DFT results

Pt_Ti in PdTiGe (space group P31m, No. 157) (1 in 9) was studied in r²SCAN, where its electronic DOS in a window of about ±0.4 eV centered on the Fermi energy equals 0.650 states/eV per atom.
Within r²SCAN, LaCaBa (space group P4/nmm, No. 129) is found to have an electronic DOS in a window of about ±0.4 eV centered on the Fermi energy of 1.434 states/eV per atom.
Sn2Ru (space group I4/mcm, No. 140) was studied in r²SCAN, where its electronic DOS in a window of about ±0.4 eV centered on the Fermi energy equals 0.611 states/eV per atom.
Within LDA, ScPd6PbGe (space group P-6) is found to have an electronic DOS in a window of about ±0.4 eV centered on the Fermi energy of 0.345 states/eV per atom.